First-principles data

Ca<sub>2</sub>CuN<sub>2</sub> in I4/mmm
functional: DFT-r2SCAN
magnetic moment per atom: 0.2 μB per atom

Tl<sub>2</sub>Mn<sub>2</sub>SnSe<sub>6</sub> in C2/m
functional: r2SCAN+rVV10
magnetic moment per atom: 0.7 μB per atom